Computed values

N on O's site in amorphous InGaZnO4 of low density (4.75 g/cm³)
functional: HISS
remark: a learned potential made the glass; not checked against measurements, and a related check on crystals missed
standard deviation over sites of the reaction energy of filling the O vacancy (from ½N2, charge 0 when empty and -1 when filled, Fermi level at the conduction band minimum): 0.64 eV

N_O defect in a-In-Ga-Zn-O with a cation ratio of In:Ga:Zn = 3:1:1
functional: HSE06
remark: a learned potential made the glass; not checked against measurements, and a related check on crystals missed; the sites that gave a value needn't be typical
standard deviation over sites of the reaction energy of filling the O vacancy (from ½N2, charge +2 when empty and -1 when filled, Fermi level at the conduction band minimum): 0.99 eV

F on O's site in amorphous In-Ga-Zn oxide (In:Ga:Zn = 2:1:3)
functional: DD-PBE0
remark: a learned potential made the glass; not checked against measurements; the sites that gave a value needn't be typical
standard deviation over sites of the reaction energy of filling the O vacancy (from ½F2, charge +2 when empty and +1 when filled, Fermi level at the conduction band minimum): 0.45 eV

N_O defect in a-In-Ga-Zn-O with a cation ratio of In:Ga:Zn = 4:2:3
functional: r²SCAN
remark: a learned potential made the glass; not checked against measurements, and a related check on crystals missed; the sites that gave a value needn't be typical
standard deviation over sites of the reaction energy of filling the O vacancy (from ½N2, charge +2 when empty and -1 when filled, Fermi level at the conduction band minimum): 0.73 eV

F on O's site in amorphous In-Ga-Zn oxide (In:Ga:Zn = 2:1:1)
functional: HISS
remark: a learned potential made the glass; not checked against measurements
standard deviation over sites of the reaction energy of filling the O vacancy (from ½F2, charge 0 when empty and +1 when filled, Fermi level at the conduction band minimum): 0.34 eV
standard deviation over sites of the reaction energy of filling the O vacancy (from ½F2, charge +2 when empty and +1 when filled, Fermi level at the conduction band minimum): 0.47 eV

F_O in amorphous Ga-Zn oxide (Ga:Zn = 1:5)
functional: HSE06 (relaxed in HSE06)
remark: a learned potential made the glass; not checked against measurements
standard deviation over sites of the reaction energy of filling the O vacancy (from ½F2, charge 0 when empty and +1 when filled, Fermi level at the conduction band minimum): 0.21 eV
standard deviation over sites of the reaction energy of filling the O vacancy (from ½F2, charge +2 when empty and +1 when filled, Fermi level at the conduction band minimum): 0.51 eV

N_O in amorphous In-Zn oxide (In:Zn = 5:1)
functional: DD-PBE0
remark: a learned potential made the glass; not checked against measurements, and a related check on crystals missed; the sites that gave a value needn't be typical
standard deviation over sites of the reaction energy of filling the O vacancy (from ½N2, charge +2 when empty and -1 when filled, Fermi level at the conduction band minimum): 0.55 eV
standard deviation over sites of the reaction energy of filling the O vacancy (from ½N2, charge 0 when empty and -1 when filled, Fermi level at the conduction band minimum): 0.75 eV

N_O defect in a-In-Ga-Zn-O with a cation ratio of In:Ga:Zn = 4:1:1
functional: HSE06 (relaxed in HSE06)
remark: a learned potential made the glass; not checked against measurements, and a related check on crystals missed; only 7 of 14 sites gave a value; the sites that gave a value needn't be typical
standard deviation over sites of the reaction energy of filling the O vacancy (from ½N2, charge 0 when empty and -1 when filled, Fermi level at the conduction band minimum): 0.43 eV

Cl_O defect in a-In-Ga-Zn-O with a cation ratio of In:Ga:Zn = 1:2:1
functional: HSE06
remark: a learned potential made the glass; not checked against measurements; the sites that gave a value needn't be typical
standard deviation over sites of the reaction energy of filling the O vacancy (from ½Cl2, charge 0 when empty and +1 when filled, Fermi level at the conduction band minimum): 0.61 eV
standard deviation over sites of the reaction energy of filling the O vacancy (from ½Cl2, charge +2 when empty and +1 when filled, Fermi level at the conduction band minimum): 0.54 eV

F on O's site in amorphous In-Ga oxide (In:Ga = 1:5)
functional: HISS
remark: a learned potential made the glass; not checked against measurements
standard deviation over sites of the reaction energy of filling the O vacancy (from ½F2, charge 0 when empty and +1 when filled, Fermi level at the conduction band minimum): 0.43 eV
standard deviation over sites of the reaction energy of filling the O vacancy (from ½F2, charge +2 when empty and +1 when filled, Fermi level at the conduction band minimum): 0.67 eV

Cl_O defect in a-In-Ga-Zn-O with a cation ratio of In:Ga:Zn = 1:3:2
functional: HISS
remark: a learned potential made the glass; not checked against measurements
standard deviation over sites of the reaction energy of filling the O vacancy (from ½Cl2, charge 0 when empty and +1 when filled, Fermi level at the conduction band minimum): 0.42 eV
standard deviation over sites of the reaction energy of filling the O vacancy (from ½Cl2, charge +2 when empty and +1 when filled, Fermi level at the conduction band minimum): 0.73 eV

F on O's site in amorphous In-Zn oxide (In:Zn = 1:1)
functional: HSE06 (relaxed in HSE06)
remark: a learned potential made the glass; not checked against measurements; the sites that gave a value needn't be typical
standard deviation over sites of the reaction energy of filling the O vacancy (from ½F2, charge 0 when empty and +1 when filled, Fermi level at the conduction band minimum): 0.39 eV